Simulation summary

[r²SCAN] cubic nickel monoaluminide (NiAl) [Pm-3m, #221], vacancy-assisted indium migration, on Al's site, paired with a vacancy of Al (remark: this method missed its lab check; an upper bound): extrinsic diffusion activation energy (fixed vacancy concentration) = 1.87 eV
[ωB97M-V//ωB97X-D3(BJ)] gas-phase reaction MoO2Br2 + Si(NH2)(OSiH3)3 → MoO2(NHSi(OSiH3)3)Br + HBr, second reactant: a molecular model of an amino group on oxide; surface modeled: silicon oxynitride (remark: another of the model's groups binds in the highest saddle, which may lie too low): κ_Eck at 100 °C for the highest-lying TS = 1, κ_Eck at 200 °C for the highest-lying TS = 1, κ_Eck at 300 °C for the highest-lying TS = 1, κ_Eck at 400 °C for the highest-lying TS = 1
[RPBE//rev-vdW-DF2] CH3N(CH)NH2 adsorbed on the Co(0001) surface (remark: the same calculation in rev-vdW-DF2 missed its lab check): formation energy w.r.t. CH4(g) + NH3(g) + H2(g) = 4.73 eV
[HSE06 on r2SCAN geometries] non-crystalline In–Ga–Zn oxide with [In]:[Ga]:[Zn] = 4:2:3, Zn atom (bonded to 4 O at 1.96 to 1.99 Å), defect-free, quenched sample 2 (remark: such values missed their lab check; a learned potential made the glass; the sign means little, as η is near 1): C_Q(⁶⁷Zn) = 6.8 MHz
[r2SCAN-D4/SMD//B3LYP-D4] the aqueous reaction SiH2F(SiH3) + H2O2 → SiH2F(OSiH3) + H2O, undissociated molecules at 1 mol/L in pure water, no explicit solvent (remark: checked against only a few measurements): ΔG_rxn at 25 °C = -524.1 kJ mol⁻¹
[r2SCAN+rVV10] B1-phase GaN with Lu occupying 16.7% of cation sites, stress-free, one quasi-random Ga40Lu8N48 cell: unit-cell volume per cation site = 20.14 Å^3
[r2SCAN+rVV10] bare Mo(110), C atom (in C4H10Al; bonded to 3 H and C; 3.3 Å above the adsorbate-free surface's top heavy atom) of reacted AlEt3 (split into C4H10Al (on Mo) and C2H5 (on Mo)), coverage 0.89 per nm² (remark: other products may be lower): distance from C to its nearest bonded H neighbour = 1.09 Å, largest bond length d(C–H) = 1.10 Å, d(C–C) = 1.53 Å
[PBEsol (partly with r2SCAN force constants) + T-matrix and Boltzmann transport] wurtzite AlN [P63mc], interstitial Fe, charge +2, no free-carrier scattering, 1e20 defects/cm³ (remark: the same calculation in r2SCAN missed its lab check on dopants that give free carriers; the defect's scattering is probably a little low): 300 K lattice thermal conductivity k⊥c = 159 W/(m K), lattice thermal conductivity along the c axis at 300 K = 147 W/(m K)
[r²SCAN] In-Zn-O in the amorphous phase (In:Zn at. ratio 1:1), Zn atom (bonded to 4 O; 3.93 Å from the defect) at an O vacancy holding two H (charge +2; as one H on metal and a hydroxyl; the missing O was bonded to 4 In; nearest metals In at 1.9 Å, In at 2.2 Å, In at 2.3 Å, In at 2.3 Å and Zn at 3.5 Å) (remark: such values missed their lab check; a learned potential made the glass): C_Q(⁶⁷Zn) = 21.4 MHz, ηQ = 0.52
[r²SCAN] bcc W/CsCl-type RhAl interface with contact planes W(110)//RhAl(110), listed from the bottom up, matched at 11:6 surface cells, strained by up to 0.9%, each crystal's close-packed rows turned from the last one's by 9° (remark: an idealized interface): interlayer distance, lower W to upper RhAl = 2.36 Å, minimum W-Al interatomic distance, lower W to upper RhAl = 2.60 Å, minimum W-Rh interatomic distance, lower W to upper RhAl = 2.59 Å
[scalar-relativistic r2SCAN] an isolated pair of neutral Ar and Ti atoms, lowest electronic state found, the interaction energy over the bare nuclei's repulsion (remark: not checked against measurements; r2SCAN's free Ti atom has a configuration that isn't the lowest in CCSD(T)): screening function at r = 0.8 Å = 0.0277, screening function at r = 0.9 Å = 0.0195, screening function at r = 1 Å = 0.0144, screening function at r = 1.1 Å = 0.0111, screening function at r = 1.2 Å = 0.00835, screening function at r = 1.3 Å = 0.00627
[r²SCAN] non-crystalline In–Ga–Zn oxide with [In]:[Ga]:[Zn] = 5:1:6, O atom (bonded to 2 In and 1 Zn at 1.94 to 2.20 Å), defect-free, quenched sample 1 (remark: such values missed their lab check; a learned potential made the glass; the sign means little, as η is near 1): nuclear quadrupole coupling constant C_Q of ¹⁷O = 3.43 MHz, ηQ = 0.99
[HSE06 (relaxed in HSE06)] N dopant at the O site of amorphous Ga-Zn-O with cation ratio Ga:Zn = 1:1, at an O site originally bonded to Ga at 1.88 Å, Ga at 1.88 Å, Ga at 1.97 Å (remark: a learned potential made the glass; not checked against measurements, and a related check on crystals missed; the RPA puts such levels lower in energy; one site in one model): transition level ε(1+/1-) measured down from the CBM = 1.58 eV
[rev-vdW-DF2] N(CH3)2_ad on the Si-terminated (112) facet of tetragonal MoSi2 in the presence of 15.7 preadsorbed silicon atoms per nm², 1.65 nm² cell (remark: the surface itself rearranges; the layer rearranges into a lower form than its reference; the search may have missed a lower arrangement of the layer; the layer is metastable): net charge of the adsorbed species by Bader analysis = -0.74 e, ΔΦ (after minus before adsorption) = -0.16 eV, highest adsorbate normal-mode frequency (harmonic approximation) = 2996 cm⁻¹
[ωB97M-V/SMD//B3LYP-D4] oxidation of the Si-Si bond in the silicon cluster model SiH2(SiH3)-SiH3 by HOCl in aqueous solution, 3 further explicit waters, etchant at 1 mol/L, one-step oxidation (remark: this method missed its lab check): gas-phase electronic contribution to ΔG‡ at 25 °C = 115.1 kJ mol⁻¹, implicit-solvent correction to the activation free energy at 25 °C = -58.4 kJ mol⁻¹, contribution of the zero-point energy change to the free energy of activation at 25 °C = 4.1 kJ mol⁻¹, thermal enthalpy contribution to ΔG‡ at 25 °C = -2.1 kJ mol⁻¹, entropic contribution (−TΔS‡) to the Gibbs free energy of activation at 25 °C = 55.0 kJ mol⁻¹
[RPBE ΔSCF on r2SCAN+rVV10 geometries] Ru(0001) surface with a 1/4 ML p(2×2) oxygen adlayer in hcp hollow sites, C atom (bonded to O, and to Ru of the surface) of intact adsorbed CO, coverage 0.99 per nm² (remark: not checked against measurements): C 1s core-level shift (CLS) from C bound to O in gas-phase CO after conversion to the vacuum scale by adding the adsorbate-free surface's work function = -5.66 eV
[LAK + Landauer transport] asymmetric 50.1° grain boundary (2 -3 0)/(-2 8 -7) (Σ39) in bcc W (remark: the same calculation in r2SCAN missed its lab check): resistance-area product = 1.97 fΩ m², average electron reflection coefficient, incident from the (2 -3 0) grain = 59.0 %, average electron reflection coefficient, incident from the (-2 8 -7) grain = 58.4 %, Landauer–Büttiker conductance per unit area = 0.2974 ×10¹⁵ S/m²
[RPBE//r2SCAN+rVV10] Si3N4 (amorphous, surface NH2: 4.3 nm⁻², surface NH: 4.3 nm⁻²), etch step (*N)3Si(NH2) + HF(g) + H2O(g) → (*N)3SiF + H2O(g) + NH3(g) (HF replacing NH2, with H2O as the proton's relay), at the Si that starts bonded to N at 1.72, N at 1.75, N at 1.77 and N at 1.77 Å, whose 1.72 Å bond breaks, 1.16 nm² cell (remark: r2SCAN+rVV10 missed its lab check on barriers; a barrierless path may exist; a higher saddle may lie on the way; its edge-sharing tetrahedra may be unusually reactive; one patch of a glass that a learned potential made; one site of one small amorphous model; the saddle covers only a later part of the step; the surface is metastable, as it has a lower form): barrier height ΔE‡ above the adsorbed pre-reaction complex = 0.97 eV, ETS (relative to separated reactants) = 0.23 eV, overall activation barrier including desorption (largest uphill energy difference from any state to a later one) = 0.97 eV
[HSE06] SiO2/Si0.75Ge0.25(001) strained to Si, Si dangling bond (backed by two Si and one Ge, a centre of the Pb family) near the interface, 0.9 Å into the Si0.75Ge0.25 from interface 1, total charge 0, reaction: Si-H + HCl → Si-Cl + H2 (remark: one path at one site in one model; not checked against measurements): relative energy of the initial configuration (zero: neutral passivated defect alone + gaseous HCl) = 0.77 eV, energy at the top of the reaction barrier, taking the isolated uncharged passivated site plus HCl in vacuum as zero = 1.71 eV, relative energy of the final state (zero = neutral passivated site alone + HCl gas) = -0.01 eV, reaction energy at infinite separation of reactants and products = -0.36 eV
[detailed balance with unit sticking on r2SCAN+rVV10//rev-vdW-DF2] NH3 adsorbed on Si-terminated MnP-type RhSi(011) (axes b < a < c) (remark: the same calculation in rev-vdW-DF2 missed its lab check on binding energies): log10(kd/s⁻¹) for desorption at 200 °C = 2.6, log10(kd/s⁻¹) for desorption at 300 °C = 4.8, log10(kd/s⁻¹) for desorption at 400 °C = 6.3
[r2SCAN+rVV10] dehydrated amorphous SiO2 with strained, exposed Si sites and 1.4 free OH/nm², C atom (in C4F6; bonded to 2 F and C) of reacted hexafluorobutadiene (inserted into a surface Si-O bond), coverage 0.69 per nm² (remark: one small patch, and a learned potential made the glass; the surface is metastable, as it has a lower form; other products may be lower): d(C–F) = 1.31 Å, d(C–C) = 1.33 Å, vertical distance above the highest heavy atom of the adsorbate-free surface = 2.5 Å
[r²SCAN] wurtzite-structure AlN with 8.33% of its cation sites occupied by Lu, (0001) film at 0% biaxial strain, one quasi-random Al44Lu4N48 cell, single domain (remark: not checked against measurements): piezoelectric stress constant e33 = 1.65 C m⁻², piezoelectric stress constant e31 = -0.63 C m⁻², piezoelectric stress constant e15 = -0.29 C m⁻², piezoelectric stress constant e31,f of a clamped thin film = -1.20 C m⁻²
[r2SCAN ΔSCF] orthorhombic Hf0.5Zr0.5O2 capacitor with W(001) electrodes, O atom (bonded to 1 Hf at 1.94 Å and 1 Zr at 2.11 Å with an angle of 152°; 4.1 Å into the orthorhombic Hf0.5Zr0.5O2 from the electrode's outer plane that the polarization points away from) in a stack (remark: atoms' shifts narrowly missed their lab check; one small model of the interface; the oxide's binding energies are probably too high): EB(O 1s) relative to EF, calibrated to one measured peak = 529.85 eV
[r2SCAN+rVV10] Ruddlesden–Popper (RP) compound Ba3Hf2O7, stress-free, space group I4/mmm (remark: not checked against measurements): effective coordination number (ECN) of hafnium = 6, maximum Hf displacement from the ideal position = 0.03 Å, maximum O displacement from the ideal position = 0.03 Å
[optB88-vdW//rev-vdW-DF2] adlayer of Cp on Si-terminated tetragonal WSi2(112), 1.66 nm² cell (remark: not checked against measurements): E_f per adsorbate at 4.2 nm⁻² (average, referenced to CH4(g) and H2(g)) = 5.11 eV, E_f per adsorbate at 4.8 nm⁻² (average, referenced to CH4(g) and H2(g)) = 5.26 eV
[ωB97M-V/SMD//B3LYP-D4] the first transition state in the aqueous cleavage of the Si-O bond of Si(OH)2-O in the ring Si(OH)2O(SiH2O) (a cluster model of strained SiO2) by OH⁻, 3 further explicit waters, etchant at 1 mol/L, associative path; at this point: Si-O forms: Wiberg bond order (WBO) of the silicon–oxygen bond to the leaving group = 0.54, central Si atomic charge (IAO) = 1.82 e, IAO charge q(O) of the leaving atom = -1.08 e, bond order (Wiberg) of the nascent Si–O bond = 0.20
[ωB97M-V//ωB97X-D3(BJ)] W⁺ + S dissociation channel of isolated WS⁺ (remark: not checked against measurements; includes a large, rough spin-orbit shift): 0 K dissociation energy = 5.03 eV
[r2SCAN+rVV10] bare Al(110) following iodine adsorption, 6.7 × 10¹⁴ cm⁻² I added, 0.90 nm² cell (remark: this method missed its lab check on level shifts): electron work function = 4.84 eV, Δφ vs. the unmodified surface = 0.66 eV
[BEEF-vdW on rescaled rev-vdW-DF2 geometries] outward diffusion of C at the Ru/Si-terminated CsCl-type RuSi(110) surface, 1.4 C atoms/nm², from its most stable site up to 2.15 Å deep to that on the surface (remark: not checked against measurements): overall electronic energy barrier (w/o ZPVE) = 0.21 eV
[PBE0-D3(BJ) on r2SCAN+rVV10 geometries] hydrogenated amorphous silicon nitride (SiN:H) with 20% H (modelled as Si44N62H26), reaction Si-H + HF → Si-F + H2 of one molecule with one Si-H bond, at one 1.49 Å bond picked for a low product, with the attacked Si bonded to 1 H and 3 N, and the leaving H to 1 Si (remark: not checked against measurements; the glass is a bond-switching model): energy of the molecular precursor state relative to the gas-phase molecule plus the empty glass = -0.06 eV
[r2SCAN+rVV10] polar orthorhombic (Pca21) Hf0.5Zr0.5O2 with Ce on 6.25% of the cation sites, (111) film at -2% biaxial strain, one quasi-random Hf15Zr15Ce2O64 cell: effective CN of Ce = 6.7, average bond length lav of Ce = 2.251 Å, effective CN of Hf = 6.8, average bond length lav of Hf = 2.121 Å, effective CN of Zr = 6.8, average bond length lav of Zr = 2.134 Å
[PBE0-D3(BJ)//ωB97X-D3(BJ)] the gas-phase dissociative ionization e⁻ + AgCl(PH3) → Ag(PH3) + Cl⁺ + 2 e⁻ (remark: not checked against measurements): thermochemical reaction threshold ΔE(0 K) = 17.23 eV